Simulation summary

formula  symmetry  case  functional  remark  result
4H-SiC  -  nearest-neighbor Cl_C–Hᵢ pair, C_h site, net magnetic moment 0 μB when the charge is 0 and 1 μB when it is -1  HSE06  a lower electronic state was found; depends on the cell's size; such values missed their lab check  free-to-bound emission linewidth at 0 K (hole capture in charge state -1) 0.40 eV
monoclinic HfO2  P21/c  vacancy of O next to interstitial H, on the O site with 3 Hf neighbours at a mean 2.08 Å, net spin 1 μB at charge 0 and 0 μB at charge -1, in a metastable form at charge -1  HISS  one charge is never the lowest (negative U); one vibration describes it poorly; the host also self-traps holes; such values missed their lab check  free-to-bound emission linewidth at 0 K (hole capture in charge state -1) 0.47 eV
α-Al₂O₃  R3̄c  Au_Al defect, N↑ − N↓ equivalent to 1 μB at q = -1 and 0 μB at q = -2  DD-r2SCAN  such values missed their lab check  emission linewidth at 0 K for electron capture by the -1 charge state 0.62 eV; free-to-bound emission linewidth at 0 K (hole capture in charge state -2) 0.56 eV
wurtzite AlN  P63mc  Ge on Al's site next to a vacancy of N, net spin 0 μB at charge +2 and 1 μB at charge +1  r2SCAN  such values missed their lab check  emission linewidth at 0 K for electron capture by the +2 charge state 0.50 eV; free-to-bound emission linewidth at 0 K (hole capture in charge state +1) 0.48 eV
rutile SnO₂  -  Mg_Sn defect, N↑ − N↓ equivalent to 3 μB at q = +1 and 2 μB at q = 0  HISS  the same atoms are lower as another defect; the spin is unsure; such values missed their lab check  emission linewidth at 0 K for electron capture by the +1 charge state 0.55 eV
Si₂N₂O  Cmc2₁  Co_Si defect, N↑ − N↓ equivalent to 4 μB at q = -1 and 3 μB at q = -2  DD-r2SCAN  such values missed their lab check  emission linewidth at 0 K for electron capture by the -1 charge state 0.58 eV; free-to-bound emission linewidth at 0 K (hole capture in charge state -2) 0.59 eV
cubic Y2O3  Ia-3  Sn on Y's site, on the Y site with 6 O neighbours at a mean 2.28 Å, net spin 1 μB at charge 0 and 0 μB at charge -1  DD-r2SCAN  one charge is never the lowest (negative U); such values missed their lab check  emission linewidth at 0 K for electron capture by the 0 charge state 0.56 eV
bixbyite In₂O₃  Ia3̄  Te_O defect, N↑ − N↓ equivalent to 0 μB at q = +4 and 1 μB at q = +3  HSE06  it has rearranged away from the named sites; one charge is never the lowest (negative U); the host also self-traps holes; such values missed their lab check  free-to-bound emission linewidth at 0 K (hole capture in charge state +3) 0.42 eV
Si-I  -  nearest-neighbor In_Si–Feᵢ pair, N↑ − N↓ equivalent to 4 μB at q = +1 and 3 μB at q = 0  DD-r2SCAN  such values missed their lab check  emission linewidth at 0 K for electron capture by the +1 charge state 0.09 eV
diamond (C)  -  Pd_C defect, N↑ − N↓ equivalent to 1 μB at q = +1 and 2 μB at q = 0  DD-r2SCAN  the spin is unsure; such values missed their lab check  emission linewidth at 0 K for electron capture by the +1 charge state 0.19 eV
hexagonal La2O3  P-3m1  vanadium (V, which isn't a vacancy) on La's site, net spin 1 μB at charge +1 and 2 μB at charge 0  r2SCAN  the host also self-traps holes; such values missed their lab check  free-to-bound emission linewidth at 0 K (hole capture in charge state 0) 0.52 eV
monoclinic Ga₂O₃  -  nearest-neighbor Li_Ga–Hᵢ pair, Ga sublattice position coordinated by 4 O atoms, mean separation 1.84 Å, total spin magnetization 2 μB (charge state +1), 1 μB (charge state 0)  HISS  such values missed their lab check  emission linewidth at 0 K for electron capture by the +1 charge state 0.64 eV